According to hybrid DFT (HSE06), Ni3Mn2W(PO4)6 (P1) has a magnitude of the largest Mn magnetic moment within atomic spheres of 4.24 μB, a magnitude of the largest Ni magnetic moment within atomic spheres of 1.74 μB and a magnitude of the largest O magnetic moment within atomic spheres of 0.16 μB. According to DFT (r2SCAN), hexagonal CoZr₆Ge₂ (P6̄2m) has a heat of formation of -0.56 eV per atom.